Crystal & Symmetry & System & Functional & Remark & Result \\
\hline
tetragonal La$_4$PdNi & P4/mcc & (101) surface, thickness t = 4.7 Å & WC & - & DOS within ~0.2 eV of E$_F$ 1.387 states/eV per atom \\
CaPdAgSi2 & I-4m2 & (100) surface, 4.2 Å film & DFT (r2SCAN) & doubtful & DOS within ~0.2 eV of E$_F$ 0.374 states/eV per atom \\
Nb3Ag2 & I4/mmm & (110) surface, 9.5 Å film & hybrid DFT (HSE06) & - & DOS within ~0.2 eV of E$_F$ 0.512 states/eV per atom \\
PdAuIn & R-3m & (11-20) surface, 8.8 Å film & hybrid DFT (HSE06) & - & DOS within ~0.2 eV of E$_F$ 0.266 states/eV per atom \\
tetragonal CoAuSn$_4$ & P4/mmm & (101) surface, thickness t = 11.1 Å & r2SCAN+rVV10 & - & DOS within ~0.2 eV of E$_F$ 0.464 states/eV per atom \\
BaGa2Ge2 & I4/mmm & - & hybrid DFT (HSE06) & - & DOS within ~0.2 eV of E$_F$ 0.292 states/eV per atom \\
tetragonal SrPtCuAs$_2$ & P4/nmm & (100) surface, thickness t = 8.7 Å & DFT-PBEsol & - & DOS within ~0.2 eV of E$_F$ 0.379 states/eV per atom \\
Ti3RhPt2 & P4/mmm & - & DFT-PBEsol & - & DOS within ~0.2 eV of E$_F$ 1.084 states/eV per atom; isotropic shear modulus μ (Hill approximation) 76.34 GPa; E$_{VRH}$ 204.8 GPa; second-order elastic constant C$_{11}$ 326.1 GPa; second-order elastic constant C$_{12}$ 145.4 GPa; second-order elastic constant C$_{13}$ 162.8 GPa \\
orthorhombic La$_2$NiGaSi$_2$ & Imm2 & (010) surface, thickness t = 8.4 Å & rMS-RPBEl & - & DOS within ~0.2 eV of E$_F$ 0.549 states/eV per atom \\
TiPd$_2$ & - & (001)-oriented slab, thickness ≈ 9 Å & DFT-PBEsol & - & DOS within ~0.2 eV of E$_F$ 1.007 states/eV per atom \\
D019 TiCo3 & P63/mmc & - & DFT (r2SCAN) & doubtful & DOS within ~0.2 eV of E$_F$ 1.067 states/eV per atom; spin polarization around the Fermi energy -78.60 %; maximum local spin moment 1.419 μB \\
MgIn3Sn2 & Cmmm & (010) surface, 21.4 Å film & HISS & doubtful & DOS within ~0.2 eV of E$_F$ 0.350 states/eV per atom \\